| compound | method | work of separation [J/m²] | shortest distance across [Å] | interface dipole [eV] |
|---|---|---|---|---|
| film of Si(110) on AlN(11-20) | r²SCAN+rVV10 | 2.36 | 1.80 | 1.53 |